When the (Si_{N}–Ti_{Si}) defect complex in β-Si₃N₄ (defect charge +2, S = 3/2, N position (3 × Si, d_avg = 1.74 Å), ~Cs point symmetry) is calculated with r²SCAN on HSE06 geometries (remark: the ground state is unsure), the net spin on all the N atoms is 0.36 electrons, the net spin on all the Si atoms is 0.50 electrons and the net spin on all the Ti atoms is 2.13 electrons.